Computed values

W4VSi3(101) (I4/mcm), 8.6 Å film; MACE-MPA-0 (machine-learned potential); surface energy 2.30 J/m2
Cu8Al, (100) film, about 8 Å thick ({110} on the underlying cubic axes), with Ni for the outermost Cu; DFT-HSE06 (remark: doubtful); density of states within about 0.2 eV of the Fermi level 0.337 states/eV per atom